Relaxed structures from a DFT study of Ca on La's site next to Hf on Al's site in LaAlO3 (R-3c)

They can include metastable forms and reference structures, such as a clean host or a free molecule. Learned potentials proposed many of the starting structures, and made any amorphous part.

A periodic cell (Al31CaHfLa31O96), relaxed in r2SCAN:
160
Lattice="0 0 -13.1111 0 -12.3986 4.3704 -10.7375 6.1993 4.3704" pbc="T T T"
O -1.396 -0.657 -11.993
Al -5.367 3.099 -10.924
O -3.961 2.268 -9.957
O -1.301 -2.389 -9.932
La 0 -9.294 -9.829
O -0.019 -4.753 -9.686
O -2.687 -0.092 -9.709
Al -2.685 -7.75 -8.738
Al -10.732 6.195 -8.734
O -0.021 -10.748 -7.793
O -2.682 -6.085 -7.83
O -5.419 -1.434 -7.832
O -8.052 3.212 -7.806
La -0.005 -6.218 -7.654
La -2.676 -1.559 -7.741
La -2.682 -10.846 -7.634
O -4.088 -8.374 -7.617
O -6.762 -3.75 -7.616
O -1.39 -3.717 -7.593
O -9.456 0.927 -7.612
O -4.102 0.925 -7.649
La -10.734 3.09 -7.639
O -1.405 -8.445 -7.516
O -4.076 -3.774 -7.517
O -6.784 0.861 -7.517
Al -0.003 -9.3 -6.555
Al -5.397 0.009 -6.586
Al -2.686 -4.698 -6.549
O -4.016 -0.854 -5.7
O -4.007 -5.628 -5.558
O -1.268 -5.564 -5.631
O -6.668 -5.492 -5.571
O -1.193 -0.95 -5.572
O -9.337 -0.837 -5.58
O -6.664 3.786 -5.58
O -1.282 -10.207 -5.484
La -8.045 -7.751 -5.461
La -5.43 -3.159 -5.476
O -6.655 -0.915 -5.481
La -8.065 1.555 -5.468
O -9.342 3.719 -5.513
La -2.686 -7.736 -5.446
O -5.403 -7.867 -5.31
O -2.688 -3.378 -5.26
O -8.053 -3.2 -5.329
O -5.35 1.445 -5.312
Al -2.687 -10.842 -4.376
Al -5.353 -6.198 -4.367
Al -0.02 -6.198 -4.363
Al -8.059 -1.555 -4.368
Hf -2.685 -1.595 -4.358
Al -10.733 3.101 -4.372
O -10.69 4.766 -3.463
O -2.683 -9.207 -3.403
O -5.373 -4.543 -3.433
O 0.001 -4.544 -3.425
O -8.049 0.097 -3.41
O -2.683 0.233 -3.443
La -5.378 -9.29 -3.282
O -1.391 -6.854 -3.252
La -8.047 -4.657 -3.271
O -9.471 -2.193 -3.267
O -1.405 -11.562 -3.166
O -4.076 -6.91 -3.174
O -6.758 -6.836 -3.235
Ca -2.691 -4.786 -3.204
O -4.206 -2.127 -3.162
La -5.445 0.049 -3.249
O -9.44 2.389 -3.172
O -6.76 2.443 -3.247
O -9.437 -6.874 -3.142
O -6.811 -2.274 -3.139
O -1.323 -2.216 -3.026
Al -8.049 -7.748 -2.182
Al -2.683 -7.725 -2.198
Al -5.39 -3.124 -2.159
Al -8.056 1.55 -2.183
O -1.298 -8.595 -1.202
O -9.333 -3.957 -1.224
O -3.963 -3.935 -1.207
O -6.669 0.71 -1.193
O -1.289 0.681 -1.216
O -9.305 5.371 -1.222
La -2.686 -10.762 -1.139
O -3.978 -8.642 -1.123
La -10.722 -6.188 -1.102
La -5.344 -6.19 -1.111
La -0.018 -6.187 -1.109
O -6.654 -4.04 -1.114
O -1.254 -4.013 -1.071
La -8.069 -1.55 -1.089
O -3.982 0.621 -1.137
O -9.347 0.656 -1.12
La -10.675 3.025 -1.103
O -2.683 -6.301 -0.954
La -2.696 -1.569 -1.003
O -8.059 3.001 -0.96
O -0.021 -10.958 -0.937
O -8.055 -6.315 -0.928
O -10.708 -1.667 -0.94
O -5.421 -1.665 -0.903
Al -5.371 -9.288 0.002
Al 0 -9.291 0.003
Al -8.051 -4.652 0.001
Al -2.683 -4.653 -0.021
Al -5.374 -0.004 0.008
O -5.394 -7.635 0.938
O -8.052 -2.987 0.933
O -5.349 1.651 0.948
O -2.687 -3.011 0.975
La -8.039 -7.75 1.092
La -2.681 -7.735 1.092
O -9.452 -5.261 1.121
O -4.086 -5.296 1.114
La -10.736 -3.086 1.09
La -5.38 -3.116 1.099
O -6.765 -0.62 1.15
La -8.053 1.543 1.098
O -9.441 4.01 1.119
O -4.087 -9.954 1.231
O -1.383 -9.892 1.154
O -1.411 -5.372 1.219
O -6.775 -5.343 1.231
O -9.445 -0.695 1.212
O -4.07 -0.711 1.197
Al -2.685 -10.816 2.2
Al -10.705 -6.194 2.159
Al -5.368 -6.2 2.183
Al -0.001 -6.201 2.182
Al -8.057 -1.551 2.188
Al -2.685 -1.551 2.186
Al -10.718 3.075 2.218
O -3.967 -7.058 3.147
O -6.668 -2.424 3.149
O -1.28 -7.131 3.245
O -9.347 -2.474 3.236
O -9.32 2.235 3.152
O -6.65 2.17 3.246
La -5.366 -9.285 3.288
O -6.641 -7.112 3.26
La -2.687 -4.654 3.262
La -8.05 -4.646 3.274
O -3.974 -2.446 3.256
La -5.379 0.005 3.265
O -5.35 -4.753 3.426
O -8.055 -0.117 3.441
O -2.687 -9.413 3.452
O -10.676 4.537 3.468
Al -8.048 -7.75 4.369
Al -5.374 -3.098 4.37
Al -8.056 1.547 4.371
O -8.054 -6.101 5.329
O -10.712 -1.436 5.308
La -10.67 -6.17 5.495
La -5.367 -6.21 5.465
La -8.062 -1.55 5.463
O -6.765 -8.465 5.574
O -9.444 -3.809 5.573
Al -8.053 -4.651 6.557
O -9.346 -5.548 7.618

A periodic cell (Al31CaHfLa31O96, charge +1, net moment 1 μB), relaxed in HSEsol:
160
Lattice="0 0 -12.9794 0 -12.2856 4.3265 -10.6397 6.1428 4.3265" pbc="T T T"
O -1.26 -2.22 -9.798
O -1.226 -7.085 -9.73
La -2.654 -4.618 -9.733
O -0.14 -4.637 -9.698
O -2.787 -0.021 -9.716
La -0.002 -0.004 -9.737
O -6.541 2.133 -9.727
La -7.972 4.602 -9.726
Al -2.658 -7.68 -8.652
La -2.653 -1.54 -7.655
La -2.663 -10.74 -7.564
O -2.482 -6.138 -7.607
O -4.08 -4.003 -7.601
O -6.723 -3.703 -7.56
O -1.414 -3.678 -7.575
O -5.161 -1.538 -7.582
O -4.119 0.94 -7.631
O -7.807 3.091 -7.591
O -9.389 5.246 -7.564
O -1.432 -8.59 -7.544
O -6.767 0.623 -7.55
O -1.442 0.637 -7.527
Al -5.317 -9.212 -6.49
Al -0.004 -9.215 -6.486
Al -2.666 -4.652 -6.505
Al -7.974 -4.595 -6.476
Al -10.637 0 -6.489
Al -5.342 0.027 -6.518
O -3.878 -9.848 -5.459
O -2.898 -3.164 -5.473
La -5.379 -3.087 -5.46
O -3.909 -0.531 -5.509
O -1.229 -10.133 -5.385
O -5.493 -7.706 -5.375
La -2.645 -7.675 -5.403
O -0.137 -7.687 -5.403
O -3.918 -5.581 -5.45
O -9.217 -5.509 -5.401
O -6.543 -5.214 -5.357
O -1.233 -5.249 -5.429
La -10.634 -3.062 -5.399
O -8.117 -3.076 -5.401
O -1.109 -0.964 -5.447
O -6.541 -0.918 -5.384
O -9.206 -0.644 -5.447
La -7.993 1.541 -5.424
O -5.494 1.553 -5.412
O -9.226 3.673 -5.428
Al -2.663 -10.745 -4.331
Al -5.28 -6.17 -4.326
Al -10.637 -6.14 -4.323
Al -0.003 -6.146 -4.32
Hf -2.658 -1.572 -4.312
Al -7.988 -1.541 -4.328
Al -10.635 3.065 -4.337
La -5.32 -9.204 -3.25
O -2.526 -9.205 -3.255
La -0.004 -9.201 -3.251
O -1.397 -6.79 -3.251
Ca -2.567 -4.754 -3.277
O -9.423 -2.159 -3.271
O -7.851 0.007 -3.261
O -10.472 4.639 -3.32
La -7.973 4.605 -3.254
O -4.07 -7.033 -3.223
O -6.716 -6.733 -3.223
O -10.489 -4.61 -3.237
La -8.02 -4.619 -3.222
O -5.084 -4.563 -3.214
O -6.797 -2.468 -3.203
O -4.241 -2.052 -3.191
La -10.635 -0.007 -3.25
La -5.397 0.087 -3.236
O -2.414 0.102 -3.218
O -9.391 2.191 -3.217
O -4.07 2.182 -3.239
O -6.728 2.433 -3.246
O -1.417 -2.578 -3.137
Al -7.976 -7.676 -2.161
Al -2.654 -7.655 -2.173
Al -7.978 1.533 -2.162
Al -5.387 -3.038 -2.144
O -3.9 -3.778 -1.216
La -2.645 -10.655 -1.11
O -3.911 -8.571 -1.081
O -6.573 -8.305 -1.083
O -1.251 -8.345 -1.106
O -8.158 -6.157 -1.063
La -5.307 -6.161 -1.073
O -2.781 -6.168 -1.053
La -0.004 -6.155 -1.097
O -6.555 -4.02 -1.072
O -9.211 -3.699 -1.104
La -8.006 -1.533 -1.061
O -0.152 -1.534 -1.079
O -9.224 0.634 -1.081
O -3.901 0.597 -1.096
O -6.56 0.869 -1.112
La -10.564 2.992 -1.094
O -8.104 3.054 -1.064
O -0.151 -10.774 -1.041
O -1.172 -4.016 -0.993
O -5.488 -1.592 -0.988
La -2.633 -1.515 -1.02
Al -5.324 -9.203 -0.004
Al -7.981 -4.61 0
Al -2.629 -4.647 -0.018
Al -5.32 -0.003 0.007
O -4.098 -5.217 1.041
O -2.598 -3.044 0.978
O -5.168 1.562 1.044
O -1.402 -9.783 1.111
O -5.173 -7.671 1.075
La -2.66 -7.67 1.09
O -6.757 -5.52 1.107
O -9.41 -5.199 1.071
O -7.816 -3.062 1.069
La -5.344 -3.07 1.114
O -9.383 -0.916 1.081
O -4.076 -0.867 1.113
O -6.734 -0.606 1.103
O -1.422 -0.639 1.067
O -10.434 1.515 1.087
La -7.965 1.53 1.096
O -6.749 3.711 1.117
O -9.417 3.995 1.055
O -1.445 -5.495 1.152
Al -10.605 -6.135 2.142
Al -2.673 -1.533 2.148
Al -2.647 -10.712 2.186
Al -5.321 -6.142 2.158
Al -7.982 -1.534 2.166
Al -10.621 3.03 2.187
O -9.162 -6.765 3.2
O -3.886 -6.765 3.215
La -7.971 -4.602 3.233
O -5.482 -4.609 3.236
O -9.224 -2.458 3.241
O -3.902 -2.447 3.237
O -6.564 -2.179 3.234
La -5.321 0.004 3.24
O -9.181 2.457 3.223
O -1.237 -11.366 3.261
La -5.324 -9.206 3.255
O -2.836 -9.222 3.276
O -6.534 -7.061 3.274
O -8.146 -0.013 3.263
Al -7.968 -7.679 4.329
Al -10.636 -3.062 4.329
Al -5.318 -3.079 4.32
Al -7.978 1.536 4.325
O -4.092 -8.275 5.401
La -10.55 -6.101 5.431
O -7.826 -6.13 5.426
La -5.312 -6.149 5.399
O -9.381 -3.951 5.43
O -10.479 -1.501 5.369
La -7.995 -1.532 5.399
O -9.411 0.941 5.402
La -10.635 3.067 5.401

A periodic cell (Al31CaHfLa31O96), relaxed in HSEsol:
160
Lattice="0 0 -12.9794 0 -12.2856 4.3265 -10.6397 6.1428 4.3265" pbc="T T T"
O -1.353 -0.655 -11.839
Al -5.318 3.071 -10.815
O -1.32 -2.397 -9.815
O -3.965 2.211 -9.834
La 0 -9.204 -9.73
O -0.022 -4.721 -9.571
O -2.662 -0.099 -9.599
Al -2.66 -7.679 -8.65
Al -10.634 6.138 -8.646
O -2.658 -6.016 -7.77
O -5.374 -1.407 -7.774
O -0.022 -10.639 -7.732
La -2.657 -1.545 -7.664
O -7.978 3.195 -7.745
La -2.659 -10.749 -7.553
La -0.004 -6.163 -7.575
La -10.635 3.056 -7.561
O -4.012 -8.305 -7.499
O -1.354 -8.332 -7.462
O -6.671 -3.721 -7.507
O -4.007 -3.704 -7.453
O -1.347 -3.683 -7.479
O -9.331 0.911 -7.493
O -6.683 0.893 -7.464
O -4.022 0.903 -7.527
Al -0.002 -9.214 -6.489
Al -2.661 -4.655 -6.482
Al -5.351 0.007 -6.52
O -1.285 -5.55 -5.564
O -4.029 -0.901 -5.621
O -1.232 -0.938 -5.575
O -1.309 -10.103 -5.47
O -4.004 -5.574 -5.541
O -6.637 -5.471 -5.499
O -9.292 -0.866 -5.503
O -6.639 -0.895 -5.47
O -9.288 3.687 -5.494
O -6.634 3.717 -5.51
La -7.969 -7.677 -5.408
La -2.661 -7.665 -5.394
La -5.384 -3.132 -5.424
La -7.989 1.542 -5.415
O -7.978 -3.182 -5.259
O -5.355 -7.807 -5.241
O -2.663 -3.37 -5.175
O -5.298 1.417 -5.241
Al -2.661 -10.743 -4.332
Al -5.304 -6.141 -4.323
Al -0.018 -6.141 -4.322
Hf -2.66 -1.583 -4.315
Al -7.986 -1.539 -4.325
Al -10.636 3.074 -4.328
O -2.659 -9.112 -3.384
O -5.327 -4.489 -3.413
O -7.977 0.109 -3.394
O -2.659 0.247 -3.436
O -10.585 4.736 -3.448
O -1.35 -11.417 -3.16
La -5.327 -9.206 -3.247
O -6.666 -6.778 -3.169
O -4.01 -6.819 -3.159
O -1.345 -6.799 -3.185
Ca -2.663 -4.75 -3.157
La -7.974 -4.615 -3.237
O -9.345 -2.182 -3.194
La -5.396 0.041 -3.212
O -9.323 2.399 -3.156
O -6.667 2.418 -3.179
O -9.321 -6.778 -3.125
O -6.705 -2.213 -3.132
O -4.12 -2.107 -3.069
O -1.258 -2.138 -3.019
Al -7.977 -7.678 -2.161
Al -2.66 -7.656 -2.175
Al -7.982 1.535 -2.162
Al -5.343 -3.094 -2.133
O -1.316 -8.544 -1.174
O -9.287 -3.956 -1.191
O -3.976 -3.935 -1.161
O -3.977 0.617 -1.164
O -1.309 0.639 -1.19
O -6.638 0.673 -1.167
O -9.267 5.281 -1.185
La -2.661 -10.661 -1.134
O -3.972 -8.561 -1.147
La -10.626 -6.129 -1.096
La -5.298 -6.13 -1.102
La -0.019 -6.128 -1.101
O -6.636 -3.996 -1.144
O -1.289 -3.964 -1.111
La -7.995 -1.534 -1.081
O -9.291 0.653 -1.144
La -10.575 3.005 -1.097
La -2.665 -1.552 -0.992
O -0.024 -10.871 -0.912
O -7.981 -6.27 -0.902
O -2.661 -6.255 -0.928
O -10.608 -1.663 -0.915
O -5.382 -1.662 -0.873
O -7.985 2.961 -0.933
Al -5.321 -9.205 0.002
Al 0 -9.207 0.003
Al -7.978 -4.61 0.001
Al -2.66 -4.611 -0.019
Al -5.326 -0.005 0.007
Al -7.974 4.605 0
O -5.345 -7.554 0.911
O -7.979 -2.947 0.907
O -5.297 1.647 0.921
O -10.634 1.654 0.917
O -2.66 -2.975 0.953
La -7.966 -7.681 1.084
La -2.659 -7.666 1.084
O -4.009 -5.258 1.145
La -10.637 -3.062 1.081
La -5.329 -3.09 1.091
La -7.983 1.528 1.09
O -4.018 -9.828 1.205
O -1.338 -9.805 1.179
O -6.675 -5.259 1.197
O -1.359 -5.287 1.183
O -9.325 -5.22 1.152
O -9.328 -0.657 1.184
O -4.002 -0.676 1.168
O -6.673 -0.615 1.175
O -9.309 3.962 1.154
Al -10.608 -6.137 2.134
Al -2.66 -10.718 2.177
Al -5.319 -6.144 2.161
Al -0.002 -6.145 2.16
Al -7.984 -1.536 2.166
Al -2.661 -1.536 2.164
Al -10.617 3.049 2.196
O -3.969 -7.03 3.137
O -6.639 -2.435 3.132
O -9.275 2.176 3.144
O -1.306 -7.058 3.172
O -6.621 -7.038 3.186
La -7.975 -4.602 3.238
La -2.662 -4.608 3.225
O -9.293 -2.449 3.169
O -3.967 -2.418 3.191
La -5.331 0.011 3.229
O -6.628 2.159 3.172
La -5.318 -9.201 3.251
O -2.662 -9.34 3.435
O -5.3 -4.721 3.409
O -7.982 -0.128 3.424
O -10.575 4.482 3.454
Al -5.325 -3.069 4.326
Al -7.982 1.533 4.328
O -10.613 -1.411 5.237
O -7.98 -6.033 5.259
La -5.318 -6.16 5.408
La -10.568 -6.11 5.442
La -7.991 -1.538 5.41
O -6.663 -8.353 5.495
O -9.327 -3.745 5.501
Al -7.979 -4.608 6.491
O -9.289 -5.491 7.51
